ScCu2 in I4/mmm, -1.6% biaxial strain in the (001) plane
functional: PBE+rVV10L
DOS near E$_F$ (about ±0.2 eV): 0.407 states/eV per atom
average v$_F$: 4.851 10⁵ m/s
energy difference ΔE with respect to the unstrained lattice: 3.803 meV atom⁻¹
direction-averaged in-plane stress σ$_{ip}$ (positive for tension): -2.498 GPa

Li$_2$MnTa$_3$O$_8$ in R3m, No. 160, +1% uniaxial strain along [0001]
functional: DFT (PBEsol)
average transverse strain: -0.238 %

NiO in R-3m, +1% biaxial strain in the (11-20) plane
functional: DFT (PBEsol)
total magnetic moment per atom: 0.00 μB/atom

ZnBi$_2$TiO$_6$ in Amm2, No. 38
functional: SevenNet-0 (machine-learned potential)
ΔE$_f$: -1.82 eV per atom

Fe in Fm$\bar{3}$m, No. 225
functional: SCAN
DOS near E$_F$ (about ±0.2 eV): 0.857 states/eV per atom
average v$_F$: 4.120 10⁵ m/s
spin polarization P close to the Fermi level: -69.17 %

SiGe in P6$_3$/mmc, No. 194
functional: r2SCAN meta-GGA
mean atomic volume: 17.8 Å3/atom

Ge$_3$C in P3m1, No. 156, at 12 GPa
functional: DFT (PBE)
mean atomic volume: 16.0 Å3/atom

MnPd$_6$Ni$_5$ in P4/mmm, No. 123
functional: PET-OMat-S (machine-learned potential)
remark: without LO-TO splitting
top zone-centre optical mode: 260 cm⁻¹

NaCl-type ScS, -1% biaxial strain in the (001) plane
functional: DFT-LDA
DOS near E$_F$ (about ±0.2 eV): 0.530 states/eV per atom
average v$_F$: 7.187 10⁵ m/s

Na2LiS3 in Amm2, +2% biaxial strain in the (001) plane
functional: r2SCAN meta-GGA
m$_e$*: 0.37 m_0

TaNb4N5 in Cm
functional: r2SCAN meta-GGA
mean atomic volume: 10.9 Å3/atom

V$_4$S$_7$Se in R3m, No. 160
functional: r2SCAN meta-GGA
remark: doubtful
ΔE$_f$: -0.98 eV per atom